DFT results

1. adsorbate-free AlN(10$\bar{1}$0), etch step CF4(g) → CF2 (on 1 N) + 2 F (each on 1 Al), with the surface's Al-N formed, and Al-N parted (CF4 breaking its C-F bond), 0.93 nm² supercell: transition-state theory on RPBE//r²SCAN+rVV10 (remark: not checked against measurements; a lower path may exist; crowded by its periodic images) log10 reaction rate (s⁻¹ per free site, from gas, 1 Torr, 25 °C) -14.7, log10 reaction rate (s⁻¹ per free site, from gas, 1 Torr, 250 °C) -6.8, log10 reaction rate (s⁻¹ per free site, from gas, 1 Torr, 600 °C) -2.4
2. polar orthorhombic (Pca21) HfO2 with Sr on 3.12% of the cation sites and compensating vacancies on 1.56% of the O sites, (001) film at +2% biaxial strain, one quasi-random Hf31SrO63 cell, uniform polarization reversal with the polar and spacer layers swapping roles: r²SCAN+rVV10 (remark: not checked against measurements) relative energy of the reversed state (initial state = 0, dopants not redistributed) 13.4 meV per formula unit, switched charge density along c divided by two (P$_s$) 42.2 μC/cm²
3. the aqueous cleavage of the Si-Si bond of SiF-Si at a corner of a ten-atom cage cut from silicon and capped with H, as on a (111) face (a cluster model of silicon) by NH2O⁻, 3 further explicit waters, etchant at 1 mol/L, associative path: ωB97M-V/SMD//B3LYP-D4 (remark: this method missed its lab check) complexation free energy at 25 °C (reactant complex minus separated reactants) 23.9 kJ mol⁻¹, Gibbs energy of activation Δ‡G for TS1 measured from the isolated reactants (formation of the Si-O bond, 25 °C) 29.5 kJ mol⁻¹, ΔG of the first intermediate (adduct) vs. separated reactants at 25 °C -22.3 kJ mol⁻¹, Gibbs energy of the second transition state relative to the separated reactants (Si-O forms and Si-Si breaks, 25 °C) 22.9 kJ/mol, Gibbs free energy change at 25 °C from the separated reactants to the second intermediate, with the bond broken and a new group bonded to the central atom 13.8 kJ mol⁻¹, free energy of the H-transfer transition state TS3 relative to the isolated reactants at 25 °C 14.7 kJ mol⁻¹
4. amorphous InGaZnO4 of low density (5.24 g/cm³), O atom (bonded to 3 In; 3.66 Å from the defect) at interstitial H (charge -1; as a hydroxyl; nearest metals Zn at 2.6 Å, In at 2.7 Å, Ga at 3.4 Å, Ga at 3.5 Å and Zn at 3.6 Å): HSE06 on r²SCAN geometries (remark: such values missed their lab check; a learned potential made the glass; metals trap two of the electrons, and in HSE06 such forms are almost never as stable as charge +1; includes a lasting rearrangement of the glass) ¹⁷O quadrupolar coupling constant C_Q 4.70 MHz
5. OH-terminated m-HfO$_2$($\bar{1}$11) (terminal OH: 2.3 nm⁻², bridging OH: 2.3 nm⁻²), surface Hf atom (bonded to 7 O; 1.8 Å below the adsorbate-free surface's top heavy atom) beside intact adsorbed AlMeCl2, adsorption density 0.76 nm⁻²: r²SCAN ΔSCF on r²SCAN+rVV10 geometries (remark: its lab check passed, but had no case like this; a bond of the surface opens; less sure for a transition metal in a compound) Hf 4f7/2 relative binding energy (substrate line set to zero) 0.15 eV, Hf 4f7/2 XPS shift due to initial-state effects, measured from the substrate's own peak 0.04 eV, Hf 4f7/2 final-state shift vs. the substrate line 0.11 eV
6. carbon on Si sites in the tetragonal MoSi$_2$(110) / N-terminated TiN(111) coincidence interface, one solute per 0.71 nm² of interface, lattice-matched at 4:9 surface cells with a 0.1° twist, mismatch strain of 0.9% and 0.6% taken up by TiN: r2SCAN (remark: this method missed its lab check; an idealized interface, with no sites tried inside the TiN; the fracture surfaces are metastable) change in ideal work of separation per segregant atom, Rice-Wang thermodynamic model, segregant on the MoSi$_2$ fracture surface (negative if embrittling) -0.66 eV, change in ideal work of separation per unit area on solute segregation, solute remaining on the MoSi$_2$ surface -0.15 J/m2
7. Cu substituting for Al at the coincidence interface of NiAl(110) with Ta-terminated WC-type TaN(0001), one solute per 1.51 nm² of interface, lattice-matched at 13:20 surface cells with a 16.1° twist, mismatch strain of 1.5% and -0.6% taken up by TaN: r2SCAN (remark: not checked against measurements; an idealized interface, with no sites tried inside the TaN; the host has moments that may be an artifact; the conductor would break within itself first) free surface segregation energy, bulk NiAl substitutional site → NiAl fracture surface (negative when surface-bound) 0.13 eV
8. uncoated MgO(100) substrate, ordered monolayer of the sulfonic acid C4H10O3S (R-SO3H → RSO3* + H*, R = butyl, H* on a surface anion), 1-molecule cell, 3.79 molecules/nm²: rev-vdW-DF2 (remark: this kind of calculation missed its lab check) monolayer thickness (top atom of the uncoated surface to top atom of the molecules, excluding H) 6.6 Å
9. θ-Al$_2$O$_3$, aluminum-site vacancy next to a nitrogen-on-oxygen substitution, charge +1, spin 1/2, on the Al site with 4 O at a mean 1.77 Å and the O site with 3 Al at a mean 1.83 Å, about C1 symmetry, nucleus: N with 1 O at 1.20 Å, part of the defect and with the most spin: r²SCAN on HSE06 geometries (remark: in a test radical the isotropic part was over 25% off the all-electron value) a$_{iso}$(¹⁴N) 34.9 MHz, ¹⁴N anisotropic hyperfine constant b (A∥ = a + 2b) 44.6 MHz
10. (2×1)-reconstructed Si(100) carrying one Cl on every dimer atom, etch step Cl(g) → Cl (on its neighbour Si), with the surface's Si-Si parted (the first reaction of Cl• near the C-Si back bond of (*Si)2CCl2; once the site has reacted with 1 Cl2; C in place of the reacting Si atom), surface unit cell of 1.18 nm²: rev-vdW-DF2//r²SCAN+rVV10 (remark: r2SCAN+rVV10 missed its lab check on barriers; a lower path may exist; another bond may react more easily; includes the strain of a crowded layer; its electronic state is in doubt; semilocal DFT tends to lower or remove radicals' barriers; the etchant has already bound at the start; the path was followed in a higher electronic state; the saddle covers only part of the step; the saddle may be that of another motion) activation energy of the reverse reaction 1.23 eV
11. clean Ge(001)-(2×1) apart from the reaction site, reaction H* + Br* → HBr(g) (recombinative desorption) at the two atoms of one dimer (Ge-H and Sn-Br), surface cell area 2.56 nm²: HSE06-D3(BJ)//r²SCAN+rVV10 (remark: r2SCAN+rVV10 missed its lab check on barriers; a lower path may exist; other bonds change too; the saddle covers only part of the step; the saddle may be that of another motion) forward reaction barrier, E$_a$,fwd 1.96 eV, reverse reaction barrier measured from an intermediate 1.93 eV, overall barrier height, largest energy difference between any state and a later, higher one, counting desorption 1.98 eV
12. (010) surface of NiSi (indexed in Pnma with b as the shortest axis), initially clean, following adsorption of 28.3 oxygen atoms per nm², removal of one surface atom as NiO(g), surface unit cell of 1.13 nm²: RPBE//r²SCAN+rVV10 (remark: not checked against measurements; a rebuilt layer, which a real surface needn't reach; an upper bound; r2SCAN+rVV10's magnetism here may be an artefact; the starting surface has a lower form) removal energy of the most easily removed site found, with surface species providing any ligands 6.40 eV
13. tetragonal SrTiO3 (space group I4/mcm), Hg on Ti's site, net spin 1 μB at charge +1 and 0 μB at charge 0, in a metastable form at charge +1: HISS (remark: one charge is never the lowest (negative U); depends on the cell's size; may include a distortion of the host itself; such values missed their lab check) emission FWHM at 0 K for electron capture in charge state +1 0.59 eV
14. hexagonal GaN, silicon-on-gallium substitution next to a lithium-on-gallium substitution, charge +1, spin 1, about C1 symmetry, nucleus: Ga with 4 N at 1.92 to 1.98 Å, 1.94 Å from the atom with the most spin: HSE06 (remark: the isotropic part lacks core polarization) principal value of A(⁶⁹Ga) closest to zero -51.6 MHz, ⁶⁹Ga A-tensor eigenvalue of intermediate magnitude -52.9 MHz, principal value of A(⁶⁹Ga) with the greatest magnitude -53.8 MHz
15. a-InZnO (In:Zn = 1:5), O atom (bonded to 1 In and 3 Zn at 1.97 to 2.15 Å), defect-free, melt-quenched sample 5: HSE06 on r²SCAN geometries (remark: such values missed their lab check; a learned potential made the glass) ¹⁷O quadrupolar coupling constant C_Q -2.06 MHz
16. reaction AlH$_3$(N(CH$_3$)$_3$)* → AlH$_2$(N(CH$_3$)$_3$)* + H* on Rh(111) precovered with 6.0 Cl per nm², 1.01 nm² surface supercell: r²SCAN+rVV10//rev-vdW-DF2 (remark: the same calculation in rev-vdW-DF2 missed its lab check on clean surfaces' barriers; the saddle has no imaginary mode on a rigid slab; the saddle is mainly another motion than the bond's breaking; the slab's lower magnetic state isn't used) E$_{TS}$ − E(gas-phase reactant) -4.02 eV, E$_{TS}$(covered) − E$_{TS}$(clean), both relative to the gas phase 0.58 eV
17. an α-In2Se3-type monolayer of Al2Se2Te (Se-Al-Te-Al-Se from the bottom), in a form that is polar, but stacked as AbBaC, on the polar form's lattice: PBEsol (remark: not checked against measurements; the gap closes away from the polar form, so it's sensitive to the k-mesh) relative energy with respect to the polar structure -11.55 meV per 5-atom cell
18. OsAl (space group Pm$\bar{3}$m), zirconium diffusion by exchange with a vacancy, initial configuration Zr on Os site plus V(Os), ground-state pair has Zr shifted to the Al site: optB86b-vdW on r²SCAN geometries (remark: not checked against measurements; an upper bound; activation energies built on it missed their lab check) activation energy for migration in three dimensions 3.19 eV, highest saddle-point energy for solute jumps, relative to the most stable solute–vacancy pair 1.62 eV
19. Na$_2$Si$_2$O$_5$ with an amorphous structure, reaction Na-O + HF → Na-F + H-O of one molecule with one Na-O bond, at one 2.24 Å bond picked as typical, with the attacked Na bonded to 5 O, and the leaving O to 1 Si and 4 Na at angles of 96°, 99°, 101° and 170° to the bond: PBE0-D3(BJ) on r²SCAN+rVV10 geometries (remark: a learned potential made the glass) calculated band gap E$_g$ at Γ of the pristine host (no molecule present) 6.00 eV
20. NbN (space group P$\bar{6}$m2), solute Bi atoms, chemical potentials bounded by the elemental phases or spontaneous vacancy formation, competing compounds not considered: PBEsol on r²SCAN geometries (remark: the same calculation in r2SCAN missed its lab check) equilibrium activation energy Q for diffusion via Nb vacancies in the Nb-rich limit, measured from its lowest-energy site 6.26 eV, equilibrium activation energy Q for diffusion via Nb vacancies in the N-rich limit, measured from its lowest-energy site 3.60 eV
21. flat-constrained layered hexagonal AlN with 4.17% As substitution on the anion sublattice, Al$_{48}$N$_{46}$As$_2$ supercell, zero stress: r2SCAN (remark: not checked against measurements) cell length a 3.366 Å, c-axis length 4.129 Å
22. surface dissociation of Pt(CH$_3$)$_2$(cod)* into Pt(CH$_3$)$_2$* and cod* on Pt(111), cod: 1,5-cyclooctadiene: harmonic transition-state theory on RPBE//rev-vdW-DF2 (remark: it probably has a faster way to split; no saddle, and the path may rise further) log10(k$_{rev}$/s⁻¹) at 300 °C, per site at unit coverages 5.2, log10 of the fraction of gas-phase collisions with the surface that lead to reaction at 300 °C -9.2
23. 4H-SiC (space group P63mc), Cl on C's site next to Ti on Si's site, 4H polytype, charge 0, spin 1/2, on the quasi-cubic site of C and the quasi-cubic site of Si, about Cs symmetry, nucleus: Si with 4 C at 1.84 to 1.94 Å, 2.7 Å from the atom with the most spin, mean of 2 alike: HSE06 (remark: the ground state is unsure; the isotropic part lacks core polarization) smallest-magnitude principal value of the ²⁹Si hyperfine tensor -23.4 MHz, ²⁹Si principal hyperfine coupling constant (intermediate in magnitude) -24.5 MHz, largest-magnitude principal component of A(²⁹Si) -26.9 MHz
24. CH$_3$N(CH$_3$)CH$_2$CH$_2$NCH$_2$ on the Al-terminated (10$\bar{1}$1) surface of Ni$_2$Al$_3$: rev-vdW-DF2 (remark: this method missed its lab check) adsorption energy E$_{ads}$ (negative = bound) -3.15 eV, reaction energy to form it from the gases CH$_4$, NH$_3$ and H$_2$ 3.05 eV